Simulation summary

[DFT (r2SCAN)] LiNb13O33 [C2/m]: r2SCAN high-frequency relative permittivity = 4.88
[r²SCAN+rVV10] TcTeSe [No. 216]: bulk elastic modulus = 77 GPa
[an optimally tuned hybrid with spin-orbit coupling] Cs2HgSiTe4 [No. 5]: theoretical band gap Eg = 2.32 eV
[DFT (r2SCAN)] Ti4C3S(0001) [No. 194]: work function Φ = 5.20 eV
[DFT (r2SCAN)] intermetallic PtBe4Al(0001) [No. 187]: specific surface energy = 1.73 J/m^2
[r²SCAN+rVV10] Rb2Na2Sn2Sb2BrCl [R3m]: r2SCAN-BTE κl ∥ a at 300 K = 0.97 W/(m K), r2SCAN lattice thermal conductivity κL in the b direction at 300 K from the phonon Boltzmann equation = 0.97 W/(m K), r2SCAN BTE lattice thermal conductivity along c at 300 K = 0.60 W/(m K), κ-weighted median phonon MFP (r2SCAN, BTE, 300 K) = 8.6 nm, average lattice thermal conductivity κL at 300 K without isotope scattering (Boltzmann transport equation, r2SCAN) = 0.85 W/(m K), four-phonon (4ph) share of scattering among the phonons responsible for heat transport at 300 K from the Peierls–Boltzmann equation in r2SCAN = 13.8 %
[hybrid DFT (HSE06)] pyrite-type ZnSe2: theoretical direct gap Eg^dir = 2.00 eV
[r²SCAN+rVV10] Pb4MgSe5 [C2/m]: volume per atom = 27.3 Å^3/atom
[r²SCAN+rVV10, from the optical spectrum] HgTe2 (mercury telluride) [No. 115]: plasma frequency ωp of the free electrons = 5.49 eV
[hybrid DFT (HSE06)] CuAlGeSiAs4 [No. 82], wavelength: 193: real part of the complex refractive index at 193 nm from HSE06 bands = 1.78, double refraction at 193 nm calculated from HSE06 hybrid-functional bands = 0.035
[DFT (r2SCAN)] Zr2TaBeB5 (zirconium tantalum beryllium boride) [No. 156]: r2SCAN resistivity of a square wire of width 8 nm at 300 K = 34.7 micro-ohm cm
[Boltzmann equation in r²SCAN, with Cu's mass set to 16] Cu3TaTe4 (copper tantalum telluride) [No. 42], temperature: 300, mass of: Cu, mass: 16.0: Tr(κph)/3 at T = 300 K from the phonon Boltzmann equation at the r2SCAN level, with one atomic species assigned a different mass = 3.67 W/(m K), largest principal value of the r2SCAN BTE lattice thermal conductivity tensor at 300 K with the mass of one element artificially altered = 4.41 W/(m K), lattice thermal conductivity along the least conductive direction at 300 K (BTE, r2SCAN, one element's atomic mass modified) = 2.44 W/(m K), lattice thermal conductivity anisotropy κ_max/κ_min at 300 K with one element's mass changed (BTE, r2SCAN) = 1.80, isotopically pure average lattice thermal conductivity at 300 K (r2SCAN, BTE, one element's mass changed) = 3.73 W/(m K), average phonon linewidth-to-frequency ratio at 300 K from the r2SCAN Boltzmann transport equation with the mass of one element modified = 2.12 %
[DFT (r2SCAN)] VB3 (vanadium boride) [No. 12]: bulk elastic modulus = 275 GPa
[DFT (r2SCAN)] V2Mn5Co2Ga3 [Immm]: theoretical density = 7.57 g/cm³, E_compound − E_competing phases = 45 meV per atom, cohesive energy of the solid = 3.88 eV per atom, DOS at EF = 0.48 per eV per atom
[r²SCAN+U] W2O5 (tungsten oxide) [No. 15]: bulk elastic modulus = 153 GPa
[DFT (r2SCAN)] MgSb2O4(100) [No. 135]: specific surface energy = 0.50 J/m^2
[DFT (r2SCAN)] KIr2O4 (potassium iridium oxide) [No. 11]: theoretical density = 7.74 g/cm³, E_compound − E_competing phases = 52 meV per atom, cohesive energy of the solid = 4.81 eV per atom, DOS at EF = 0.57 per eV per atom
[hybrid DFT (HSE06)] KIn4(PF6)4Br [I4]: theoretical direct gap Eg^dir = 5.01 eV
[DFT (r2SCAN)] Hg2Mo2O7 [P-1]: theoretical Kane energy parameter of the lowest vertical band-to-band transition = 0.82 eV
[anisotropic Eliashberg theory in r²SCAN] MgNbB4 (magnesium niobium boride) [No. 191], spin-orbit: if heavy: anisotropic Eliashberg Tc (r2SCAN, with any spin-orbit correction) = 6.0 K
[hybrid DFT (HSE06)] ScAsS4 [No. 2]: theoretical direct gap Eg^dir = 2.56 eV, theoretical density = 2.59 g/cm³, E_compound − E_competing phases = 92 meV per atom
[Meep, on r²SCAN+U with the gap of HSE06] Ti2GeO6 [P42/mnm]: wire-grid PER at 248 nm = 32.5 dB, pass-axis transmittance of the wire grid at 248 nm = 38 %
[DFT (r2SCAN)] B2AsP [No. 112]: r2SCAN-BTE κl ∥ a at 300 K = 274.48 W/(m K), r2SCAN lattice thermal conductivity κL in the b direction at 300 K from the phonon Boltzmann equation = 274.48 W/(m K), r2SCAN BTE lattice thermal conductivity along c at 300 K = 264.13 W/(m K), κ-weighted median phonon MFP (r2SCAN, BTE, 300 K) = 831.8 nm, average lattice thermal conductivity κL at 300 K without isotope scattering (Boltzmann transport equation, r2SCAN) = 281.83 W/(m K), four-phonon (4ph) share of scattering among the phonons responsible for heat transport at 300 K from the Peierls–Boltzmann equation in r2SCAN = 3.5 %
[r²SCAN+rVV10] intermetallic LiAu2(01-12) [No. 166]: work function Φ = 3.44 eV